{"formula": "porous organosilicate glass (SiCOH) with a CH3:Si ratio of 2:3 (Si27C18O45H54 model)", "case": "one Cl2 molecule, at one cell's lowest site, centred 2.94 Å from the nearest atom of the undisturbed glass, closest contact Cl to O 2.80 Å", "xc": "rev-vdW-DF2 on r²SCAN+rVV10 geometries", "remark": "not checked against measurements; the glass is a bond-switching model; for the intact gas, which may also react with the glass", "E_sol (vs. free gas, < 0 if bound) [eV]": -0.42}
{"formula": "copper(501) slab", "sg": "Fm-3m", "case": "unreconstructed, vicinal to (100)", "xc": "PBEsol", "remark": "not checked against measurements", "specific surface energy [J m-2]": 1.91, "experimental value": "Cu (Fm-3m): mean surface energy 1.65 J/m² (solid-vapor)"}
{"formula": "gaseous InF(OH)2⁺", "case": "doublet, cation of: fluorodihydroxoindium", "xc": "ωB97X-D3(BJ)", "In-F internuclear distance [Å]": 1.871, "shortest centre–ligand In–O bond distance [Å]": 1.896, "max. central atom-ligand distance d(In-O) [Å]": 2.297, "minimum bond angle θ(F–In–O) [degrees]": 93, "widest angle at indium between In–F and In–O bonds [degrees]": 172, "O–In–O valence angle [degrees]": 95}
{"formula": "amorphous SiBCN (hydrogen content 8 at.%, cell composition Si28B24N54C8H10)", "case": "reaction B-N + HF → B-F + H-N of one molecule with one B-N bond, at one 1.45 Å bond picked for a low transition state and for a low product, with the attacked B bonded to 3 N, and the leaving N to 1 H and 2 B at angles of 104° and 118° to the bond", "xc": "r²SCAN+rVV10", "remark": "this method missed its lab check on reaction energies; the glass is a bond-switching model; this glass's gap and easiest reactions may be those of defects; the attacked bond doesn't fully break", "ΔGr (T = 25 °C, pi = 1 bar for every gas) [eV]": -2.16, "ΔGr (T = 400 °C, pi = 1 bar for every gas) [eV]": -1.55, "ΔGr (T = 900 °C, pi = 1 bar for every gas) [eV]": -0.75}
{"formula": "F2(ads) on Si0.5Ge0.5(100)-(2×1)-Cl, with two Cl per dimer, one on each atom", "case": "coverage 0.82 per nm², intact", "xc": "r²SCAN+rVV10", "remark": "one random arrangement of the alloy; at best metastable, as a reacted form is lower in r2SCAN+rVV10", "total Bader charge summed over the adsorbate atoms, net of nuclear charge [e]": -0.07, "VL shift upon adsorption [eV]": 0.10}
{"formula": "monoclinic hafnium dioxide", "case": "O-site vacancy (VO), charge +1, spin 1/2, on the O site with 3 Hf at a mean 2.08 Å, about C1 symmetry, nucleus: Hf with 6 O at 2.03 to 2.17 Å, 4.1 Å from the atom with the most spin", "xc": "r²SCAN on HSE06 geometries", "Voronoi spin population of the atom [electrons]": 0.183}
{"formula": "rutile phase of TiO2", "case": "(101) film clamped to the lattice of RuO2, space group P21/c, the ideal rutile cell's axes, single domain at 0 K and fixed strain", "xc": "LDA", "remark": "the same calculation in r2SCAN+rVV10 missed its lab check; undoped rutile TiO2 comes out much too soft", "out-of-plane dielectric constant between fields of ±1 MV/cm": 218, "induced OOP polarization at a bias field of 1 MV/cm [μC/cm2]": 19.24, "capacitive energy density at 1 MV/cm (E ⊥ film plane) [J/cm³]": 8.93}
{"formula": "the gas-phase dissociation GeCl3(NEt2) → GeCl2(NEt2) + Cl", "xc": "ωB97M-V//ωB97X-D3(BJ)", "remark": "not checked against measurements", "bond dissociation energy D_0 [eV]": 3.78}